Relaxed structures from a DFT study of interstitial Si at the C core of the basal 90° Shockley partial in SiC (P63mc)

They can include metastable forms and reference structures, such as a clean host or a free molecule. Learned potentials proposed many of the starting structures, and made any amorphous part.

The defect in the dipole's cell (C448Si449), relaxed in r2SCAN:
897
Lattice="19.5304 -20.1947 -1.4829 17.7455 20.1947 1.5496 0 0 12.3107" pbc="T T T"
C 7.005 -3.003 -0.115
Si 5.335 -2.257 -0.078
C 19.084 -17.969 -0.016
Si 20.881 -17.343 -0.009
C 15.682 -15.425 -0.005
C 20.973 -15.448 0.012
Si 17.455 -14.801 0.006
Si 22.765 -14.819 0.022
C 17.496 -12.908 0.023
C 22.809 -12.915 0.04
Si 15.734 -12.278 0.019
Si 21.036 -12.283 0.035
C 10.43 -10.415 0.018
C 15.738 -10.4 0.031
C 21.051 -10.389 0.047
Si 13.966 -9.785 0.027
Si 19.272 -9.76 0.043
C 8.652 -7.951 0
C 13.949 -7.909 0.036
Si 10.43 -7.369 0.021
Si 15.705 -7.267 0.047
C 10.436 -5.525 0.032
C 31.807 -5.319 0.033
Si 6.934 -4.868 -0.048
Si 28.178 -4.576 0.04
C 33.722 -2.814 0.004
C 28.167 -2.602 0.005
Si 31.956 -2.151 -0.015
Si 26.384 -12.309 0.059
C 26.397 -10.392 0.061
Si 24.618 -9.744 0.058
C 19.254 -7.864 0.056
C 24.616 -7.828 0.068
C 29.97 -7.826 0.057
Si 21.026 -7.23 0.065
Si 26.399 -7.176 0.071
C 15.664 -5.385 0.063
C 20.976 -5.339 0.081
C 26.384 -5.256 0.083
Si 12.177 -4.853 0.054
Si 17.411 -4.733 0.074
Si 22.744 -4.692 0.092
C 12.166 -2.987 0.083
C 17.313 -2.842 0.091
C 22.631 -2.798 0.12
Si 10.419 -2.476 0.087
Si 15.529 -2.228 0.085
Si 20.808 -2.187 0.108
Si 26.227 -2.075 0.132
C 15.343 -0.341 0.092
C 20.592 -0.303 0.127
Si 13.551 0.273 0.1
Si 18.79 0.322 0.108
Si 24.051 0.371 0.191
C 10.116 -0.665 0.311
C 25.843 -0.219 0.3
C 8.631 -0.71 0.881
C 29.611 -0.195 1.308
Si 7.956 -2.463 1.358
C 2.86 -0.315 1.424
Si 4.668 0.306 1.389
Si 31.399 0.386 1.433
Si 18.23 -17.333 1.525
C 18.32 -15.441 1.543
Si 14.828 -14.777 1.536
Si 7.77 -7.347 1.533
C 7.79 -5.489 1.511
C 4.416 -2.87 1.46
C 30.991 -2.76 1.537
Si 2.686 -2.212 1.463
Si 34.654 -2.187 1.536
Si 29.203 -2.051 1.505
C 34.857 -0.292 1.501
Si 36.655 0.333 1.517
C 4.909 2.193 1.47
C 31.577 2.275 1.506
Si 6.751 2.796 1.481
Si 33.349 2.882 1.523
Si 28.162 3.023 1.528
C 6.805 4.697 1.518
C 28.175 4.871 1.542
Si 29.945 5.452 1.543
Si 10.427 10.437 1.549
C 15.796 12.308 1.535
C 21.097 12.285 1.538
Si 17.58 12.93 1.533
Si 22.869 12.887 1.537
Si 12.238 12.972 1.533
C 17.636 14.823 1.515
C 22.905 14.762 1.517
Si 14.091 15.483 1.511
Si 19.425 15.451 1.51
C 19.534 17.347 1.484
Si 17.79 17.995 1.484
C 23.643 -15.46 1.561
Si 20.101 -14.81 1.553
C 14.855 -12.895 1.554
C 20.147 -12.911 1.57
C 25.48 -12.93 1.593
Si 13.09 -12.273 1.552
Si 18.38 -12.283 1.565
Si 23.705 -12.286 1.584
C 13.089 -10.408 1.564
C 18.389 -10.395 1.578
C 23.722 -10.383 1.594
Si 11.315 -9.808 1.561
Si 16.615 -9.768 1.574
Si 21.94 -9.751 1.59
Si 27.289 -9.745 1.603
C 11.308 -7.947 1.568
C 16.594 -7.879 1.587
C 21.929 -7.849 1.602
C 27.295 -7.817 1.607
Si 13.067 -7.313 1.579
Si 18.358 -7.245 1.596
Si 23.708 -7.207 1.609
Si 29.077 -7.171 1.594
C 13.047 -5.447 1.596
C 18.307 -5.358 1.613
C 23.669 -5.309 1.626
C 29.09 -5.237 1.581
Si 9.572 -4.948 1.575
Si 14.782 -4.768 1.606
Si 20.065 -4.715 1.623
Si 30.919 -4.661 1.569
Si 25.448 -4.644 1.632
C 9.626 -3.134 1.606
C 14.714 -2.879 1.627
C 19.953 -2.822 1.645
Si 12.95 -2.291 1.622
Si 18.149 -2.205 1.638
C 12.803 -0.396 1.64
Si 16.144 0.304 1.65
C 10.537 2.065 1.615
C 15.949 2.198 1.629
C 21.253 2.231 1.637
C 26.427 2.392 1.637
Si 12.328 2.778 1.621
Si 17.71 2.837 1.626
Si 22.989 2.879 1.641
C 12.243 4.674 1.595
C 17.618 4.726 1.603
C 22.922 4.764 1.608
Si 8.62 5.288 1.562
Si 14.027 5.332 1.595
Si 19.382 5.367 1.602
Si 24.663 5.435 1.595
C 8.632 7.22 1.56
C 13.992 7.239 1.576
C 19.34 7.26 1.581
C 24.643 7.305 1.576
C 29.952 7.32 1.56
Si 12.202 7.861 1.569
Si 17.559 7.88 1.577
Si 22.869 7.898 1.578
Si 28.179 7.923 1.561
C 12.204 9.775 1.553
C 17.549 9.771 1.558
C 22.856 9.77 1.562
Si 15.774 10.406 1.553
Si 21.087 10.399 1.557
Si 26.398 10.381 1.562
C 25.356 -2.745 1.668
Si 23.494 -2.155 1.664
C 17.95 -0.319 1.65
C 23.226 -0.277 1.715
Si 11.044 0.179 1.666
Si 21.428 0.34 1.672
Si 26.622 0.547 1.881
Si 8.684 -0.306 2.7
Si 28.826 0.55 2.811
C 7.011 -2.922 2.95
Si 6.938 -4.822 3.027
Si 5.29 -2.242 2.994
C 5.287 -0.34 2.978
C 32.223 -0.264 2.986
Si 2.021 0.321 2.989
Si 34.018 0.348 3.035
C 2.213 2.213 3.012
C 29.003 2.396 3.046
Si 4.021 2.84 3.019
Si 22.062 15.427 3.046
Si 16.769 15.464 3.05
C 16.879 17.361 3.028
C 19.084 -17.971 3.065
Si 20.88 -17.344 3.074
C 15.683 -15.425 3.073
C 20.973 -15.449 3.091
Si 17.456 -14.802 3.083
Si 22.764 -14.817 3.105
C 17.496 -12.909 3.1
C 22.809 -12.913 3.12
Si 15.734 -12.278 3.096
Si 21.036 -12.283 3.113
Si 26.381 -12.306 3.141
C 10.429 -10.413 3.097
C 15.738 -10.4 3.11
C 21.05 -10.388 3.125
C 26.396 -10.39 3.14
Si 13.966 -9.784 3.107
Si 19.272 -9.76 3.121
Si 24.616 -9.742 3.136
C 8.652 -7.943 3.079
C 13.95 -7.908 3.12
C 19.254 -7.864 3.134
C 24.616 -7.827 3.146
C 29.97 -7.826 3.134
Si 10.428 -7.355 3.109
Si 15.705 -7.265 3.129
Si 21.025 -7.229 3.143
Si 26.399 -7.176 3.148
C 10.43 -5.506 3.127
C 15.662 -5.383 3.148
C 31.807 -5.319 3.111
Si 12.172 -4.839 3.134
Si 28.178 -4.576 3.118
C 33.724 -2.813 3.081
C 28.167 -2.602 3.083
Si 10.413 -2.428 3.145
Si 31.957 -2.151 3.063
C 34.192 2.238 3.061
C 7.571 2.296 3.106
Si 9.537 2.693 3.134
Si 30.76 2.944 3.051
C 9.517 4.625 3.117
C 14.938 4.706 3.139
C 20.278 4.74 3.146
C 25.544 4.835 3.135
C 30.807 4.817 3.077
Si 11.316 5.293 3.127
Si 5.915 5.354 3.066
Si 16.712 5.352 3.138
Si 22.032 5.385 3.142
Si 27.298 5.469 3.092
C 11.307 7.217 3.109
C 16.671 7.251 3.118
C 21.996 7.271 3.12
C 27.294 7.33 3.099
Si 9.527 7.867 3.099
Si 14.883 7.87 3.113
Si 20.22 7.886 3.117
Si 25.519 7.917 3.111
C 9.534 9.789 3.088
C 14.88 9.77 3.095
C 20.207 9.77 3.1
C 25.511 9.778 3.103
Si 13.102 10.414 3.09
Si 18.436 10.404 3.094
Si 23.738 10.391 3.098
C 13.122 12.326 3.074
C 18.455 12.3 3.075
C 23.741 12.265 3.081
Si 14.915 12.942 3.071
Si 20.231 12.921 3.073
C 14.968 14.839 3.053
C 20.282 14.81 3.053
C 20.976 -5.339 3.16
C 26.384 -5.255 3.16
Si 17.408 -4.732 3.156
Si 22.744 -4.692 3.17
C 12.155 -2.965 3.158
C 17.306 -2.84 3.177
C 22.631 -2.798 3.198
Si 15.517 -2.227 3.179
Si 20.807 -2.187 3.188
Si 26.228 -2.074 3.21
C 10.369 -0.546 3.186
C 15.307 -0.341 3.205
C 20.591 -0.303 3.207
Si 13.491 0.265 3.231
Si 18.788 0.322 3.191
C 13.253 2.16 3.173
C 18.612 2.215 3.17
C 23.867 2.262 3.186
Si 15.029 2.813 3.165
Si 20.362 2.853 3.171
Si 25.568 2.974 3.174
Si 24.051 0.372 3.268
Si 6.853 0.55 3.28
C 25.843 -0.219 3.377
C 7.859 -0.542 4.397
C 29.613 -0.195 4.385
C 4.414 -2.871 4.548
Si 7.823 -2.354 4.54
Si 31.4 0.386 4.511
C 17.966 19.891 4.541
Si 18.23 -17.333 4.605
C 23.637 -15.452 4.65
C 18.319 -15.441 4.621
Si 14.827 -14.777 4.614
Si 20.1 -14.81 4.632
C 14.854 -12.895 4.632
C 20.147 -12.911 4.648
Si 13.089 -12.272 4.629
Si 18.379 -12.283 4.643
C 13.088 -10.407 4.642
Si 11.314 -9.805 4.639
C 11.308 -7.944 4.646
Si 7.77 -7.328 4.607
C 7.781 -5.462 4.586
Si 9.544 -4.87 4.646
Si 30.92 -4.661 4.647
C 30.992 -2.76 4.614
Si 2.676 -2.217 4.558
Si 34.654 -2.187 4.615
Si 29.204 -2.051 4.582
C 2.802 -0.32 4.561
C 34.856 -0.293 4.581
Si 4.57 0.307 4.573
Si 36.653 0.332 4.602
C 4.875 2.21 4.569
C 31.577 2.274 4.583
Si 6.711 2.88 4.631
Si 33.35 2.881 4.601
Si 28.162 3.023 4.605
C 6.784 4.757 4.639
C 28.175 4.871 4.62
Si 29.945 5.452 4.62
C 8.632 7.227 4.639
C 29.952 7.321 4.637
Si 12.2 7.86 4.647
Si 28.178 7.924 4.639
C 12.203 9.774 4.631
C 17.548 9.771 4.636
C 22.857 9.773 4.64
Si 10.427 10.437 4.627
Si 15.773 10.406 4.631
Si 21.089 10.402 4.635
Si 26.398 10.387 4.64
C 15.796 12.308 4.613
C 21.101 12.291 4.616
Si 17.579 12.931 4.611
Si 22.874 12.899 4.614
Si 12.238 12.973 4.611
C 17.636 14.824 4.592
C 22.91 14.782 4.592
Si 14.091 15.483 4.588
Si 19.425 15.453 4.588
C 19.535 17.351 4.564
Si 17.789 17.995 4.563
C 25.474 -12.913 4.685
Si 23.701 -12.279 4.667
C 18.388 -10.395 4.656
C 23.72 -10.379 4.672
Si 16.615 -9.767 4.652
Si 21.939 -9.749 4.668
Si 27.289 -9.744 4.682
C 16.595 -7.879 4.666
C 21.929 -7.847 4.68
C 27.295 -7.817 4.685
Si 13.063 -7.303 4.66
Si 18.358 -7.244 4.675
Si 23.708 -7.207 4.687
Si 29.078 -7.171 4.672
C 13.035 -5.432 4.68
C 18.307 -5.358 4.693
C 23.67 -5.309 4.704
C 29.09 -5.237 4.659
Si 14.768 -4.758 4.688
Si 20.064 -4.714 4.702
Si 25.448 -4.644 4.709
C 9.549 -3.006 4.669
C 14.678 -2.865 4.713
C 19.951 -2.821 4.724
C 25.356 -2.745 4.745
Si 12.896 -2.266 4.722
Si 18.146 -2.203 4.719
Si 23.495 -2.155 4.742
C 17.944 -0.317 4.732
Si 16.135 0.305 4.739
Si 21.43 0.34 4.75
C 10.484 2.076 4.701
C 15.946 2.199 4.709
C 21.253 2.231 4.715
C 26.427 2.392 4.715
Si 12.299 2.756 4.701
Si 17.708 2.837 4.704
Si 22.989 2.88 4.718
C 12.231 4.662 4.672
C 17.617 4.726 4.681
C 22.922 4.764 4.685
Si 8.613 5.298 4.653
Si 14.018 5.325 4.673
Si 19.381 5.367 4.68
Si 24.663 5.436 4.672
C 13.989 7.234 4.653
C 19.339 7.26 4.659
C 24.642 7.306 4.653
Si 17.558 7.879 4.654
Si 22.869 7.9 4.656
C 12.611 -0.386 4.793
C 23.227 -0.277 4.793
Si 10.703 0.177 4.848
Si 26.623 0.547 4.958
Si 7.305 0.229 5.93
Si 28.826 0.55 5.888
C 19.08 -17.969 6.147
Si 6.924 -4.846 6.124
C 6.98 -2.986 6.083
Si 5.295 -2.248 6.091
Si 31.957 -2.151 6.141
C 5.473 -0.345 6.065
C 32.223 -0.264 6.064
Si 1.995 0.324 6.102
Si 34.018 0.348 6.115
C 7.626 2.131 6.109
C 2.204 2.217 6.103
C 34.192 2.238 6.14
C 29.003 2.396 6.123
Si 4.013 2.848 6.117
Si 30.76 2.944 6.129
Si 14.915 12.942 6.148
C 14.968 14.839 6.131
C 20.281 14.81 6.132
Si 22.061 15.428 6.129
Si 16.769 15.464 6.129
C 16.879 17.362 6.108
Si 20.875 -17.339 6.16
C 15.681 -15.425 6.15
C 20.968 -15.446 6.173
Si 17.454 -14.801 6.161
Si 22.759 -14.816 6.187
C 17.495 -12.908 6.178
C 22.806 -12.912 6.201
Si 15.733 -12.277 6.174
Si 21.034 -12.281 6.192
Si 26.383 -12.302 6.223
C 10.427 -10.413 6.173
C 15.736 -10.399 6.187
C 21.05 -10.387 6.203
C 26.398 -10.388 6.22
Si 13.965 -9.781 6.184
Si 19.272 -9.759 6.199
Si 24.617 -9.742 6.215
C 8.648 -7.94 6.151
C 13.949 -7.905 6.195
C 19.255 -7.864 6.212
C 24.616 -7.827 6.224
C 29.97 -7.826 6.212
Si 10.42 -7.342 6.174
Si 15.704 -7.262 6.206
Si 21.026 -7.229 6.22
Si 26.399 -7.176 6.226
C 10.41 -5.486 6.185
C 15.658 -5.379 6.224
C 20.977 -5.339 6.238
C 26.385 -5.255 6.238
C 31.807 -5.319 6.189
Si 12.144 -4.815 6.213
Si 17.405 -4.729 6.233
Si 22.744 -4.692 6.248
Si 28.178 -4.576 6.195
C 12.084 -2.93 6.245
C 33.724 -2.813 6.16
C 28.167 -2.602 6.16
C 18.613 2.216 6.246
Si 9.514 2.678 6.215
Si 15.021 2.813 6.241
Si 20.363 2.854 6.248
C 9.515 4.62 6.197
C 14.935 4.706 6.216
C 20.278 4.74 6.223
C 25.544 4.836 6.212
C 30.807 4.817 6.155
Si 11.312 5.288 6.205
Si 5.905 5.379 6.165
Si 16.71 5.352 6.215
Si 22.032 5.386 6.219
Si 27.298 5.47 6.169
C 11.306 7.215 6.187
C 16.67 7.25 6.195
C 21.996 7.272 6.197
C 27.293 7.33 6.176
Si 9.527 7.866 6.178
Si 14.882 7.869 6.19
Si 20.219 7.886 6.194
Si 25.519 7.918 6.188
C 9.534 9.789 6.167
C 14.879 9.769 6.172
C 20.206 9.771 6.176
C 25.511 9.78 6.18
Si 13.102 10.413 6.167
Si 18.436 10.404 6.171
Si 23.739 10.396 6.175
C 13.122 12.326 6.152
C 18.454 12.3 6.152
C 23.742 12.272 6.157
Si 20.23 12.921 6.151
C 17.295 -2.837 6.253
C 22.632 -2.798 6.276
Si 10.312 -2.388 6.264
Si 15.501 -2.221 6.255
Si 20.808 -2.186 6.265
Si 26.228 -2.074 6.287
C 15.275 -0.336 6.279
C 20.592 -0.302 6.283
Si 13.44 0.269 6.311
Si 18.789 0.324 6.268
Si 24.053 0.372 6.346
C 13.244 2.163 6.25
C 23.868 2.262 6.263
Si 25.569 2.974 6.251
C 9.876 -0.561 6.519
C 25.845 -0.219 6.454
C 8.26 -0.541 7.278
C 29.611 -0.195 7.463
C 4.412 -2.878 7.634
Si 7.879 -2.38 7.592
Si 2.687 -2.214 7.639
C 2.867 -0.315 7.627
Si 4.678 0.304 7.61
Si 31.398 0.386 7.588
C 4.901 2.197 7.643
Si 17.786 17.994 7.648
C 17.95 19.891 7.637
Si 18.225 -17.329 7.684
C 23.643 -15.462 7.724
C 18.316 -15.439 7.699
Si 14.827 -14.776 7.691
Si 20.097 -14.806 7.71
C 14.853 -12.894 7.709
C 20.144 -12.909 7.726
Si 13.088 -12.272 7.706
Si 18.378 -12.282 7.721
Si 23.706 -12.288 7.742
C 13.086 -10.406 7.717
C 18.388 -10.394 7.733
C 23.724 -10.384 7.75
Si 11.313 -9.803 7.712
Si 16.614 -9.767 7.729
Si 21.941 -9.752 7.745
C 11.304 -7.939 7.713
C 16.595 -7.878 7.741
Si 7.768 -7.346 7.688
Si 13.059 -7.3 7.731
C 7.78 -5.492 7.669
C 13.027 -5.426 7.747
C 29.09 -5.236 7.736
Si 9.543 -4.91 7.732
Si 30.919 -4.661 7.724
C 30.991 -2.76 7.692
Si 34.652 -2.187 7.696
Si 29.203 -2.051 7.66
C 34.852 -0.293 7.665
Si 36.647 0.334 7.69
C 31.576 2.274 7.661
Si 6.746 2.789 7.652
Si 33.348 2.882 7.679
Si 28.162 3.023 7.683
C 6.801 4.695 7.687
C 28.175 4.871 7.697
Si 8.617 5.286 7.726
Si 14.018 5.327 7.75
Si 24.664 5.436 7.749
Si 29.944 5.452 7.698
C 8.63 7.221 7.717
C 13.989 7.236 7.731
C 19.339 7.26 7.736
C 24.642 7.306 7.73
C 29.951 7.321 7.715
Si 12.201 7.86 7.724
Si 17.558 7.879 7.731
Si 22.869 7.9 7.732
Si 28.178 7.924 7.716
C 12.203 9.774 7.708
C 17.548 9.77 7.713
C 22.856 9.773 7.715
Si 10.427 10.437 7.705
Si 15.773 10.405 7.708
Si 21.087 10.4 7.712
Si 26.397 10.389 7.715
C 15.795 12.307 7.69
C 21.097 12.286 7.693
Si 17.579 12.93 7.688
Si 22.868 12.891 7.693
Si 12.238 12.973 7.689
C 17.634 14.822 7.671
C 22.899 14.765 7.674
Si 19.423 15.45 7.67
Si 14.091 15.483 7.667
C 19.531 17.346 7.652
C 25.482 -12.938 7.755
Si 27.291 -9.743 7.76
C 21.931 -7.849 7.757
C 27.295 -7.816 7.763
Si 18.358 -7.244 7.751
Si 23.709 -7.207 7.765
Si 29.078 -7.17 7.75
C 18.307 -5.357 7.768
C 23.67 -5.309 7.781
Si 14.763 -4.755 7.762
Si 20.064 -4.714 7.778
Si 25.449 -4.644 7.787
C 9.556 -3.079 7.78
C 14.664 -2.863 7.786
C 19.951 -2.821 7.799
C 25.357 -2.745 7.823
Si 12.876 -2.265 7.795
Si 18.146 -2.202 7.791
Si 23.497 -2.155 7.819
C 17.942 -0.316 7.803
Si 16.13 0.307 7.804
Si 21.433 0.341 7.825
C 10.499 2.081 7.785
C 15.946 2.2 7.782
C 21.255 2.232 7.792
C 26.427 2.392 7.792
Si 12.3 2.761 7.779
Si 17.708 2.838 7.779
Si 22.99 2.88 7.795
C 12.233 4.666 7.75
C 17.617 4.727 7.758
C 22.922 4.765 7.762
Si 19.381 5.367 7.757
C 12.58 -0.384 7.868
C 23.229 -0.277 7.87
Si 10.689 0.18 7.977
Si 26.622 0.547 8.036
Si 7.48 0.215 8.93
Si 28.825 0.55 8.966
C 7.011 -2.975 9.147
C 5.598 -0.355 9.089
C 32.218 -0.264 9.142
C 19.082 -17.967 9.22
Si 20.878 -17.337 9.228
C 15.681 -15.424 9.228
C 20.969 -15.444 9.247
Si 17.453 -14.8 9.239
C 10.429 -10.415 9.249
C 8.651 -7.952 9.23
Si 6.935 -4.849 9.195
C 33.721 -2.814 9.238
C 28.167 -2.602 9.238
Si 5.325 -2.252 9.154
Si 31.955 -2.151 9.219
Si 2.038 0.324 9.167
Si 34.011 0.349 9.193
C 7.671 2.111 9.165
C 2.217 2.218 9.177
C 34.189 2.24 9.218
C 29.002 2.396 9.201
Si 4.033 2.835 9.184
Si 30.76 2.944 9.206
C 30.807 4.817 9.232
Si 5.919 5.34 9.226
Si 27.298 5.469 9.246
C 9.535 9.788 9.245
C 14.88 9.77 9.25
Si 13.102 10.413 9.245
Si 18.436 10.404 9.249
C 13.122 12.326 9.23
C 18.453 12.299 9.23
C 23.739 12.263 9.235
Si 14.915 12.942 9.226
Si 20.23 12.918 9.229
C 14.967 14.838 9.209
C 20.28 14.806 9.212
Si 22.06 15.422 9.209
Si 16.768 15.463 9.208
C 16.877 17.36 9.19
Si 22.762 -14.818 9.258
C 17.495 -12.907 9.256
C 22.807 -12.915 9.275
Si 15.733 -12.277 9.251
Si 21.035 -12.282 9.268
Si 26.385 -12.309 9.294
C 15.737 -10.399 9.264
C 21.051 -10.388 9.28
C 26.398 -10.393 9.295
Si 13.965 -9.783 9.258
Si 19.272 -9.76 9.276
Si 24.618 -9.744 9.292
C 13.948 -7.907 9.266
C 19.255 -7.864 9.288
C 24.616 -7.828 9.302
C 29.97 -7.826 9.29
Si 10.425 -7.359 9.254
Si 15.704 -7.264 9.28
Si 21.026 -7.23 9.297
Si 26.399 -7.176 9.304
C 10.42 -5.511 9.267
C 15.659 -5.381 9.295
C 20.977 -5.339 9.314
C 26.384 -5.255 9.316
C 31.806 -5.319 9.266
Si 12.15 -4.827 9.291
Si 17.406 -4.731 9.307
Si 22.745 -4.692 9.325
Si 28.178 -4.576 9.273
C 12.1 -2.944 9.327
C 17.3 -2.838 9.325
Si 10.334 -2.416 9.346
Si 15.507 -2.223 9.322
Si 20.809 -2.186 9.34
C 15.286 -0.337 9.343
Si 18.795 0.324 9.337
C 13.253 2.164 9.323
C 18.615 2.216 9.321
C 23.868 2.262 9.341
Si 9.543 2.683 9.292
Si 15.027 2.816 9.316
Si 20.364 2.854 9.324
Si 25.569 2.974 9.329
C 9.524 4.622 9.277
C 14.938 4.708 9.293
C 20.279 4.741 9.3
C 25.544 4.835 9.29
Si 11.318 5.291 9.283
Si 16.712 5.353 9.292
Si 22.032 5.386 9.297
C 11.307 7.216 9.265
C 16.671 7.251 9.273
C 21.996 7.272 9.274
C 27.293 7.329 9.253
Si 9.527 7.864 9.255
Si 14.883 7.87 9.267
Si 20.22 7.886 9.272
Si 25.519 7.917 9.264
C 20.206 9.769 9.254
C 25.511 9.778 9.256
Si 23.737 10.39 9.253
C 22.633 -2.798 9.352
Si 26.228 -2.074 9.365
C 20.596 -0.303 9.357
Si 13.456 0.27 9.371
Si 24.053 0.372 9.424
C 25.844 -0.219 9.532
C 9.92 -0.584 9.62
C 8.33 -0.554 10.331
C 29.609 -0.195 10.541
C 7.785 -5.502 10.742
C 4.429 -2.871 10.704
Si 7.909 -2.389 10.662
Si 2.702 -2.213 10.708
Si 29.202 -2.051 10.738
C 2.922 -0.317 10.689
C 34.853 -0.292 10.736
Si 4.765 0.29 10.663
Si 31.396 0.386 10.667
C 4.928 2.184 10.712
C 31.575 2.275 10.739
Si 6.772 2.762 10.721
C 17.635 14.822 10.749
Si 14.09 15.483 10.744
Si 19.425 15.451 10.747
C 19.535 17.348 10.729
Si 17.791 17.995 10.726
C 17.976 19.892 10.711
Si 18.228 -17.33 10.758
C 23.645 -15.463 10.792
C 18.318 -15.439 10.776
Si 14.827 -14.777 10.77
Si 20.099 -14.808 10.787
C 14.854 -12.895 10.787
C 20.146 -12.91 10.803
C 25.481 -12.937 10.825
Si 13.09 -12.274 10.784
Si 18.379 -12.282 10.798
Si 23.706 -12.289 10.817
C 13.089 -10.409 10.795
C 18.388 -10.394 10.811
C 23.723 -10.385 10.827
Si 11.315 -9.81 10.79
Si 16.614 -9.768 10.806
Si 21.941 -9.752 10.823
Si 27.29 -9.745 10.836
C 11.309 -7.951 10.792
C 16.594 -7.88 10.818
C 21.93 -7.849 10.835
C 27.295 -7.817 10.84
Si 7.77 -7.355 10.764
Si 13.064 -7.311 10.806
Si 18.358 -7.245 10.828
Si 23.708 -7.208 10.842
Si 29.078 -7.171 10.828
C 13.041 -5.443 10.819
C 18.308 -5.359 10.843
C 29.09 -5.237 10.814
Si 9.552 -4.931 10.809
Si 14.773 -4.763 10.836
Si 30.919 -4.661 10.802
C 30.99 -2.76 10.77
Si 34.652 -2.187 10.771
Si 36.649 0.335 10.755
Si 33.347 2.883 10.757
Si 28.162 3.023 10.761
C 6.814 4.675 10.76
C 12.239 4.667 10.828
C 17.619 4.728 10.835
C 22.922 4.764 10.84
C 28.175 4.871 10.775
Si 8.624 5.284 10.802
Si 14.023 5.329 10.827
Si 19.383 5.368 10.834
Si 24.664 5.435 10.827
Si 29.945 5.451 10.775
C 8.632 7.218 10.794
C 13.991 7.237 10.809
C 19.34 7.26 10.814
C 24.643 7.305 10.808
C 29.952 7.32 10.792
Si 12.202 7.861 10.802
Si 17.559 7.88 10.809
Si 22.869 7.898 10.81
Si 28.179 7.923 10.793
C 12.204 9.775 10.786
C 17.549 9.771 10.791
C 22.856 9.769 10.794
Si 10.428 10.437 10.782
Si 15.774 10.406 10.785
Si 21.088 10.399 10.79
Si 26.398 10.381 10.793
C 15.795 12.308 10.768
C 21.098 12.285 10.771
Si 17.579 12.93 10.766
Si 22.871 12.89 10.771
Si 12.238 12.972 10.766
C 22.907 14.766 10.751
C 23.67 -5.309 10.859
Si 20.065 -4.715 10.855
Si 25.448 -4.644 10.865
C 9.577 -3.103 10.86
C 14.691 -2.871 10.857
C 19.954 -2.822 10.874
C 25.356 -2.745 10.901
Si 12.914 -2.279 10.865
Si 18.152 -2.204 10.864
Si 23.495 -2.155 10.897
C 12.646 -0.392 10.93
C 17.958 -0.318 10.871
C 23.227 -0.277 10.948
Si 16.157 0.307 10.865
Si 21.43 0.34 10.904
C 10.522 2.064 10.863
C 15.953 2.201 10.856
C 21.253 2.231 10.87
C 26.427 2.392 10.87
Si 12.315 2.762 10.855
Si 17.712 2.839 10.856
Si 22.989 2.88 10.873
Si 10.784 0.148 11.035
Si 26.622 0.547 11.115
Si 7.552 0.205 12.041
Si 28.824 0.55 12.045
C 5.648 -0.364 12.195
C 32.22 -0.264 12.219
Si 2.028 0.325 12.212
C 2.218 2.218 12.242
Si 4.034 2.836 12.244
Si 34.015 0.349 12.268
C 7.692 2.099 12.269
C 34.19 2.239 12.294
C 29.002 2.396 12.279
Si 30.759 2.944 12.285
C 30.807 4.817 12.31
Si 5.92 5.344 12.291
Si 27.299 5.469 12.324
C 11.309 7.217 12.342
C 27.294 7.329 12.331
Si 9.528 7.865 12.332
Si 14.885 7.871 12.345
Si 20.22 7.885 12.35
Si 25.519 7.915 12.343
C 9.535 9.788 12.322
C 14.88 9.77 12.327
C 20.206 9.769 12.332
C 25.511 9.776 12.335
Si 13.102 10.414 12.323
Si 18.436 10.404 12.327
Si 23.737 10.388 12.33
C 13.122 12.326 12.308
C 18.454 12.299 12.308
C 23.74 12.26 12.313
Si 14.915 12.942 12.304
Si 20.231 12.919 12.306
C 14.967 14.838 12.286
C 20.284 14.808 12.288
Si 22.066 15.425 12.283
Si 16.768 15.463 12.284
C 16.876 17.36 12.264
C 13.27 2.166 12.398
C 18.613 2.215 12.401
C 23.867 2.262 12.419
Si 9.564 2.683 12.365
Si 15.038 2.82 12.393
Si 20.362 2.853 12.403
Si 25.568 2.974 12.407
C 9.529 4.621 12.352
C 14.942 4.711 12.371
C 20.278 4.74 12.378
C 25.544 4.835 12.368
Si 11.321 5.294 12.358
Si 16.715 5.355 12.37
Si 22.032 5.385 12.375
C 16.672 7.253 12.351
C 21.996 7.271 12.353
C 17.97 19.892 13.769
